Within r²SCAN, monoclinic Ta4BeB7 [C2, No. 5] is found to have a formation energy from the elements of -0.71 eV atom⁻¹.
Within PBE, tetragonal UTeSe [P4/nmm, No. 129] is found to have a formation energy from the elements of -0.79 eV atom⁻¹.
Within r²SCAN, orthorhombic CsNaRuO3 [Cmcm, No. 63] is found to have a formation energy from the elements of -1.38 eV atom⁻¹.
Within r²SCAN+rVV10, CuPt-type In0.5Ga0.5As is found to have a formation energy from the elements of -0.37 eV atom⁻¹.
Within r²SCAN, rhombohedral Li3AgF6 [R-3, No. 148] is found to have a formation energy from the elements of -2.34 eV atom⁻¹.
Within PBE, orthorhombic Rb2NiS2 [Immm, No. 71] is found to have a formation energy from the elements of -0.81 eV atom⁻¹.
Within r²SCAN+rVV10, Ba2Ca3Gd2Te8 [P2] is found to have a formation energy from the elements of -1.81 eV atom⁻¹.
monoclinic NaInF4 [P21/c, No. 14] was studied in r²SCAN, where its formation energy from the elements equals -2.89 eV atom⁻¹.
Within PBE, orthorhombic Lu3Se2SI3 [Pmmn, No. 59] is found to have a formation energy from the elements of -1.67 eV atom⁻¹.
Within r²SCAN, orthorhombic Sm4Mg13Ni4Cd3 [Amm2, No. 38] (nonmagnetic calculation) is found to have a formation energy from the elements of -0.17 eV atom⁻¹.
trigonal AgRhSe2 [P-3m1, No. 164] was studied in r²SCAN+rVV10, where its formation energy from the elements equals -0.33 eV atom⁻¹.
Within r²SCAN+rVV10, NaIO3 [Cc] is found to have a formation energy from the elements of -0.97 eV atom⁻¹. Experiment gives NaIO3 (Pnma) a formation enthalpy of -481.79 kJ/mol (298 K).